Simulation summary

compound & space group & system & theory & remark & result \\
\hline
Be$_{2}$P$_{4}$SiSn & I-4, no. 82 & - & r²SCAN & - & volume per atom 18.2 Å3/atom \\
ZnSnSiO5 & Amm2 & neutral Zn-on-Sn antisite, 48-atom cell & GGA-PBEsol & - & total spin moment per cell 2 Bohr magnetons; maximum atom-resolved spin moment 0.408 Bohr magnetons \\
AlMg$_{4}$Pt$_{5}$ & P4/mmm, no. 123 & - & LDA & - & N(E) within ~0.2 eV of E$_{F}$ 0.269 states/eV per atom \\
AgCu$_{2}$Y$_{3}$ & P4/mmm, no. 123 & (110) surface, film thickness 9.8 Å & N12 & - & vacuum work function 2.98 eV \\
Sc4ZrNi2Bi & Fmmm & Sb substituting for Bi, 1 in 4 & r²SCAN & - & substitution energy -0.72 eV \\
Ni7PtCu & Fmm2 & - & EAM (force field) & - & volume per atom 11.1 Å3/atom \\
Zr8C4O3 & C2/m & - & r²SCAN & - & a 9.281 Å; lattice parameter b 9.334 Å; c 6.559 Å \\
A15 Nb3Si & Pm-3n & V substituting for Nb, 1 in 24 & r²SCAN & - & substitution energy 0.13 eV \\
F$_{3}$GaH$_{3}$N & C2, no. 5 & Al$_\text{Ga}$, 1 of 6 replaced & LDA & doubtful: it includes the strain energy of another functional's geometry & substitution energy -3.64 eV \\
TlSe-type GaInSe$_{2}$ & - & (100) surface, film thickness 8.1 Å & PET-MAD-S 1.6 (machine-learned potential) & - & γ$_{surf}$ 0.12 J/m^2 \\
Hg$_{2}$SeTe & Pmn2$_{1}$, no. 31 & (110) surface, film thickness 12.0 Å & HSE12s & - & theoretical E$_{g}$ 1.78 eV \\
cubic BAs & F-43m & Au substituting for B, 1 in 27 & r²SCAN & - & substitution energy 3.56 eV \\
Ge$_{4}$Ir & P3$_{1}$21, no. 152 & Sn$_\text{Ge}$ (site 2 of 3), 1 of 24 replaced & r²SCAN+SOC & doubtful: it includes the strain energy of another functional's geometry & substitution energy 0.15 eV \\
AlCuSeTe & Cc, no. 9 & (010) surface, film thickness 8.2 Å & r²SCAN & - & theoretical E$_{g}$^dir 1.571 eV \\
Ta2O5 & Cmmm & Mo substituting for Ta, 8.33% Mo & r²SCAN & - & a 3.850 Å; lattice parameter b 12.99 Å; c 3.855 Å; doped-site bond distance d$_{avg}$, averaged over the 6 nearest neighbours 1.973 Å; volume change per atom -0.063 % \\
Si$_{2}$Te & Cmcm, no. 63 & 2D form, 2 monolayers & HLE17 & - & E$_{vac}$ − E$_{CBM}$ 4.83 eV \\
NbSe$_{5}$Te$_{3}$W$_{3}$ & P3m1, no. 156 & Va$_\text{Se}$ (q = 0) (site 1 of 5), supercell size: 36 atoms & HSE & - & N(E) within ~0.4 eV of E$_{F}$ 0.215 states/eV per atom \\
CN$_{6}$Zr$_{7}$ & C2/m, no. 12 & Va$_\text{Zr}$ (q = 0) (site 3 of 4), supercell size: 42 atoms & r²SCAN+SOC & - & N(E) within ~0.4 eV of E$_{F}$ 0.271 states/eV per atom \\
In$_{3}$O$_{2}$Sr$_{9}$ & P-3m1, no. 164 & Va$_\text{In}$ (q = 0) (site 1 of 2), supercell size: 28 atoms & r²SCAN+SOC & - & N(E) within ~0.4 eV of E$_{F}$ 0.672 states/eV per atom \\
Pt5Cu2Ga & Pbam & (100) surface, 10.7 Å film & HISS & - & N(E) within ~0.2 eV of E$_{F}$ 0.430 states/eV per atom \\
Ba3Ag5 & Cmcm & (110) surface, 8.9 Å film & r²SCAN & doubtful: it includes the strain energy of another functional's geometry & γ$_{surf}$ 0.64 J/m^2 \\
Ga$_{2}$In$_{2}$La$_{3}$ & C2/m, no. 12 & (001) surface, film thickness 7.8 Å & HISS & - & N(E) within ~0.2 eV of E$_{F}$ 0.717 states/eV per atom \\
C$_{4}$MgSr & C2/m, no. 12 & - & r²SCAN & - & reciprocal of the direction-averaged inverse hole effective mass 1.963 m_0 \\
BiSb$_{3}$Te$_{6}$ & P2$_{1}$/m, no. 11 & - & GGA-PBEsol & without LO-TO splitting & highest-frequency Γ mode without LO–TO splitting 162 cm-1 \\
marcasite-type N$_{2}$Ru & - & - & optPBE-vdW & - & volume per atom 9.2 Å3/atom \\
AlCoTi & I4mm, no. 107 & Va$_\text{Al}$ (q = 0), supercell size: 27 atoms & r²SCAN & - & mean outward displacement of first-shell atoms from the defect site 0.007 Å; maximum host-atom displacement 0.109 Å \\
Pd$_{6}$TaV & P4/mmm, no. 123 & - & r²SCAN+rVV10 & doubtful: the average over energy may be far from the value at the Fermi level itself, and can even change the other way & degree of spin polarisation around E$_{F}$ 68.64 % \\
C$_{2}$KNa & Pnma, no. 62 & (010) surface, film thickness 8.2 Å & r²SCAN & - & γ$_{surf}$ 0.49 J/m^2 \\
Co$_{3}$IrNi & R3m, no. 160 & - & MACE-MPA-0 (machine-learned potential) & - & formation energy from the elements 0.08 eV/atom \\
IrRuScTa & F-43m, no. 216 & Hf$_\text{Ta}$, 1 of 8 replaced & AM05 & doubtful: it includes the strain energy of another functional's geometry & substitution energy -1.13 eV \\
AgF$_{11}$FeZr$_{2}$ & C2/m, no. 12 & - & PBEsol+DMFT & - & maximum PM-phase persistent d-shell moment 3.923 Bohr magnetons; largest instantaneous d-shell magnetic moment 3.933 Bohr magnetons \\
Pb$_{4}$S$_{5}$Sn & C2/m, no. 12 & - & r²SCAN & - & volume per atom 26.2 Å3/atom \\